Formula; Space group; Case; Theory; Remark; Result; lab value
2H-silicon; -; +1.2% biaxial strain in the (0001) plane; SCC-DFTB (tight binding); -; lowest zone-center optical phonon frequency (negative if imaginary) 126.3 cm^-1; -
GeSi3; Fmm2; -1.5% uniaxial strain along [001], other dimensions held; HSE06; -; calculated E_gap 0.61 eV; -
Cd6S3SeTe2; P3m1; +4.5% biaxial strain in the (0001) plane; AM05; -; calculated E_gap 0.28 eV; -
CdSn3O4; P4mm; -; PBE+D3(BJ); without LO-TO splitting; highest-frequency Γ mode without LO–TO splitting 510 cm^-1; -
MgCd2S2Se; P3m1; on the lattice of MgZn2S2Se; PBE; -; calculated minimum direct energy gap 1.833 eV; -
Mn2NiSn; Ama2; -; PET-OMat-S (machine-learned potential); without LO-TO splitting; highest-frequency Γ mode without LO–TO splitting 271 cm^-1; -
SnGeSi2O8; Imm2; -1% biaxial strain in the (001) plane; rigid-ion Morse (force field); -; volume 9.4 A^3/atom; -
Pd4Se; P-421c; +1% biaxial strain in the (001) plane, other dimensions held; PBE; -; DOS within ~0.2 eV of EF 0.491 states/eV per atom; -
zinc germanium arsenide; P-4m2; -; PBE+rVV10L; -; enthalpy of formation -0.11 eV per atom; ZnGeAs2 (I-42d): formation enthalpy = -73.2 kJ/mol
Heusler LuAu2In; -; -3% biaxial strain in the (001) plane; r2SCAN; -; "DOS within ~0.2 eV of EF 0.359 states/eV per atom; avg. Fermi velocity vF 9.056 10⁵ m/s; strain energy Es 6.677 meV per atom; average in-plane normal stress (+ tensile, − compressive) -1.862 GPa"; -
MoCoNi2; Pmmm; -; rev-vdW-DF2; not the ground state; calculated E_gap 0.00 eV; -
Na4RuPtSb4; C2/m; +2.25% uniaxial strain along [010], other dimensions held; PBE; -; "DOS within ~0.2 eV of EF 0.409 states/eV per atom; strain energy Es 1.898 meV per atom; tension-positive uniaxial stress 1.199 GPa"; -
tetragonal BaFe2As2; I4/mmm; +2% biaxial strain in the (001) plane; PBEsol; -; out-of-plane strain normal to (001) -2.634 %; -
CuNi2O4; Fd-3m; -; WC; doubtful; "DOS within ~0.4 eV of EF 0.539 states/eV per atom; spin polarisation of the electronic states near the Fermi level 50.46 %"; -
barium manganate(V); R-3m; -; HSE06; -; maximum local spin moment 1.786 Bohr magnetons; -
spinel iron orthotitanate; Fd-3m; -; PBEsol; -; enthalpy of formation -1.90 eV per atom; formation enthalpy = -356 kcal/mol (spinel, 298 K)
gamma-TiCu; P4/nmm; -; PBE; -; "length of lattice vector a 3.127 Å; c-axis length 5.924 Å; mass density 6.388 g/cc; avg. NN distance rNN 2.608 Å; minimum first-shell distance around Ti 2.646 Å; distance from Ti to its farthest first-shell neighbor 3.159 Å"; "a = 3.12, c = 5.92 Å (B11); TiCu (amorphous): density = 6.25 g/cm³"
Ag2P2S3Te3; Cm; -; HSE03; doubtful: the step to a band edge, which was taken from another method's bands, may not hold here; calculated E_gap 0.62 eV; -
fluorite-type cobalt disilicide; -; -; PBE; -; "DOS within ~0.2 eV of EF 0.349 states/eV per atom; avg. Fermi velocity vF 7.421 10⁵ m/s"; -
GaAl2As3; P3m1; +1% biaxial strain in the (0001) plane; r2SCAN; -; calculated minimum direct energy gap 1.396 eV; -
InScO3; P6_3/mmc; -; MACE-MPA-0 (machine-learned potential); -; volume 13.2 A^3/atom; -
PbCrO3; Pm-3m; -; HSE06; not the ground state; calculated E_gap 0.00 eV; -
WHfS3Se; P3m1; on the lattice of WTiS3Se; r2SCAN+rVV10; -; calculated E_gap 0.00 eV; -
GaAl2PAs2; P3m1; -3.6% biaxial strain in the (0001) plane, other dimensions held; GW (G0W0 from PBE); -; calculated minimum direct energy gap 2.785 eV; -